Calculated properties

With r²SCAN, we obtain for a configurationally random alloy of (SrₓCa₁₋ₓ)₂SiO₄ (x = 0.25) (space group No. 14) an alloy mixing energy E_mix of 10.4 meV atom⁻¹, a ΔH_mix/[x(1 − x)] of 0.194 eV per shared site, a density of 3.66 g/cm3 and a relative volume of mixing ΔV_mix/V_Vegard of 0.4 %.
Calculations on a random alloy of Sr0.25Ca0.75V3O7 (space group Pnma) with r2SCAN+U yield an alloy mixing energy E_mix of 2.4 meV atom⁻¹, a ΔH_mix/[x(1 − x)] of 0.139 eV per shared site, a net spin moment ms of 0.00 μB per atom, a density of 3.63 g/cm3 and a relative volume of mixing ΔV_mix/V_Vegard of -0.4 %.
Calculations on a configurationally random alloy of ScₓMn₁₋ₓB₂ (x = 0.5) (space group No. 191) with r²SCAN yield an alloy mixing energy E_mix of 33.7 meV atom⁻¹, a ΔH_mix/[x(1 − x)] of 0.404 eV per shared site, a density of 4.38 g/cm3 and a relative volume of mixing ΔV_mix/V_Vegard of 1.4 %.
Calculations on a configurationally random alloy of Al₃.₇₃₃Sb₀.₂₆₇C₃ (space group No. 166) with r²SCAN yield an alloy mixing energy E_mix of 64.2 meV atom⁻¹, a ΔH_mix/[x(1 − x)] of 1.806 eV per shared site, a density of 3.37 g/cm3 and a relative volume of mixing ΔV_mix/V_Vegard of -0.3 %.
With r²SCAN, we obtain for a configurationally random alloy of Pd₁₋ₓCoₓ (x = 0.746) (space group No. 225) an alloy mixing energy E_mix of 62.2 meV atom⁻¹, a ΔH_mix/[x(1 − x)] of 0.328 eV per shared site, a net spin moment ms of 1.50 μB per atom, a density of 9.83 g/cm3 and a relative volume of mixing ΔV_mix/V_Vegard of 1.6 %.
Calculations on a configurationally random alloy of (VₓNb₁₋ₓ)₂GaC (x = 0.25) (space group No. 194) with r²SCAN yield an alloy mixing energy E_mix of 23.1 meV atom⁻¹, a ΔH_mix/[x(1 − x)] of 0.246 eV per shared site, a density of 7.40 g/cm3 and a relative volume of mixing ΔV_mix/V_Vegard of 0.6 %.
With r²SCAN, we obtain for a configurationally random alloy of InₓMo₁₋ₓN (x = 0.75) (space group No. 186) (remark: The cell didn't keep the structure that is given, since its atoms moved up to 1.2 Å from their sites, so its values are those of a distorted form) an alloy mixing energy E_mix of 128.6 meV atom⁻¹, a ΔH_mix/[x(1 − x)] of 1.372 eV per shared site, a net spin moment ms of 0.07 μB per atom, a density of 6.84 g/cm3 and a relative volume of mixing ΔV_mix/V_Vegard of 3.1 %.
With r2SCAN+rVV10, we obtain for a configurationally random alloy of Sc₂Te₀.₃₁₂S₂.₆₈₈ (space group No. 70) an alloy mixing energy E_mix of 20.8 meV atom⁻¹, a ΔH_mix/[x(1 − x)] of 0.371 eV per shared site, a density of 3.27 g/cm3 and a relative volume of mixing ΔV_mix/V_Vegard of 0.2 %.
With r2SCAN+U, we obtain for a configurationally random alloy of CaMnₓTi₁₋ₓO₃ (x = 0.25) (space group No. 62) an alloy mixing energy E_mix of -3.5 meV atom⁻¹, a ΔH_mix/[x(1 − x)] of -0.094 eV per shared site, a net spin moment ms of 0.00 μB per atom, a density of 4.17 g/cm3 and a relative volume of mixing ΔV_mix/V_Vegard of 0.1 %.
Calculations on a random alloy of Hg0.257Mg0.743Te (space group F-43m) with r2SCAN+rVV10 yield an alloy mixing energy E_mix of 8.3 meV atom⁻¹, a ΔH_mix/[x(1 − x)] of 0.086 eV per shared site, a density of 4.86 g/cm3 and a relative volume of mixing ΔV_mix/V_Vegard of -0.1 %.
With r²SCAN, we obtain for a configurationally random alloy of Cu₁.₅Ag₁.₅PSe₄ (space group No. 31) an alloy mixing energy E_mix of 16.9 meV atom⁻¹, a ΔH_mix/[x(1 − x)] of 0.180 eV per shared site, a density of 5.57 g/cm3 and a relative volume of mixing ΔV_mix/V_Vegard of 0.8 %.
Calculations on a configurationally random alloy of BaCoₓMg₁₋ₓF₄ (x = 0.25) (space group No. 36) with r2SCAN+U yield an alloy mixing energy E_mix of 0.5 meV atom⁻¹, a ΔH_mix/[x(1 − x)] of 0.016 eV per shared site, a density of 4.67 g/cm3 and a relative volume of mixing ΔV_mix/V_Vegard of 0.0 %.
With r²SCAN, we obtain for a configurationally random alloy of MgₓZn₁₋ₓO (x = 0.877) (space group No. 225) an alloy mixing energy E_mix of -1.4 meV atom⁻¹, a ΔH_mix/[x(1 − x)] of -0.025 eV per shared site, a density of 4.03 g/cm3 and a relative volume of mixing ΔV_mix/V_Vegard of 0.0 %.
With r2SCAN+U, we obtain for a configurationally random alloy of CaFeₓMg₁₋ₓSi₂O₆ (x = 0.75) (space group No. 15) an alloy mixing energy E_mix of 0.3 meV atom⁻¹, a ΔH_mix/[x(1 − x)] of 0.016 eV per shared site, a density of 3.55 g/cm3 and a relative volume of mixing ΔV_mix/V_Vegard of 0.0 %.
With r2SCAN+rVV10, we obtain for a configurationally random alloy of TaₓW₁₋ₓSe₂ (x = 0.25) (space group No. 194) an alloy mixing energy E_mix of 7.0 meV atom⁻¹, a ΔH_mix/[x(1 − x)] of 0.112 eV per shared site, a net spin moment ms of 0.00 μB per atom, a density of 9.00 g/cm3 and a relative volume of mixing ΔV_mix/V_Vegard of -0.7 %.
Calculations on a configurationally random alloy of ZnSnₓGe₁₋ₓAs₂ (x = 0.625) (space group No. 122) with r2SCAN+rVV10 yield an alloy mixing energy E_mix of 6.4 meV atom⁻¹, a ΔH_mix/[x(1 − x)] of 0.110 eV per shared site, a density of 5.49 g/cm3 and a relative volume of mixing ΔV_mix/V_Vegard of 0.1 %.
With r²SCAN, we obtain for a random alloy of ScInGe2O7 (space group C2/m) an alloy mixing energy E_mix of 0.3 meV atom⁻¹, a ΔH_mix/[x(1 − x)] of 0.007 eV per shared site, a density of 4.96 g/cm3 and a relative volume of mixing ΔV_mix/V_Vegard of -0.2 %.
With r2SCAN+rVV10, we obtain for a configurationally random alloy of ZnSn(Sb₁₋ₓPₓ)₂ (x = 0.75) (space group No. 122) an alloy mixing energy E_mix of 32.5 meV atom⁻¹, a ΔH_mix/[x(1 − x)] of 0.347 eV per shared site, a density of 4.98 g/cm3 and a relative volume of mixing ΔV_mix/V_Vegard of -0.2 %.
Calculations on a configurationally random alloy of Pd₁₋ₓPtₓ (x = 0.508) (space group No. 225) with r²SCAN yield an alloy mixing energy E_mix of -27.9 meV atom⁻¹, a ΔH_mix/[x(1 − x)] of -0.111 eV per shared site, a net spin moment ms of 0.33 μB per atom, a density of 16.65 g/cm3 and a relative volume of mixing ΔV_mix/V_Vegard of -0.2 %.
With r²SCAN, we obtain for a configurationally random alloy of (CuₓAu₁₋ₓ)₂O (x = 0.75) (space group No. 224) an alloy mixing energy E_mix of -6.6 meV atom⁻¹, a ΔH_mix/[x(1 − x)] of -0.053 eV per shared site, a density of 8.35 g/cm3 and a relative volume of mixing ΔV_mix/V_Vegard of 0.2 %.
Calculations on a configurationally random alloy of Ta₁₋ₓAuₓ (x = 0.25) (space group No. 229) with r²SCAN yield an alloy mixing energy E_mix of -2.9 meV atom⁻¹, a ΔH_mix/[x(1 − x)] of -0.016 eV per shared site, a density of 17.31 g/cm3 and a relative volume of mixing ΔV_mix/V_Vegard of -1.1 %.
Calculations on a configurationally random alloy of LaₓBi₁₋ₓVO₄ (x = 0.625) (space group No. 141) with r²SCAN yield an alloy mixing energy E_mix of 3.1 meV atom⁻¹, a ΔH_mix/[x(1 − x)] of 0.080 eV per shared site, a density of 5.21 g/cm3 and a relative volume of mixing ΔV_mix/V_Vegard of 0.1 %.
Calculations on a random alloy of ZnSnAs0.208P1.792 (space group I-42d) with r2SCAN+rVV10 yield an alloy mixing energy E_mix of 1.5 meV atom⁻¹, a ΔH_mix/[x(1 − x)] of 0.033 eV per shared site, a density of 4.68 g/cm3 and a relative volume of mixing ΔV_mix/V_Vegard of 0.0 %.
With r²SCAN, we obtain for a configurationally random alloy of VₓCr₁₋ₓSi₂ (x = 0.222) (space group No. 180) an alloy mixing energy E_mix of 9.0 meV atom⁻¹, a ΔH_mix/[x(1 − x)] of 0.156 eV per shared site, a net spin moment ms of 0.07 μB per atom, a density of 5.06 g/cm3 and a relative volume of mixing ΔV_mix/V_Vegard of 0.2 %.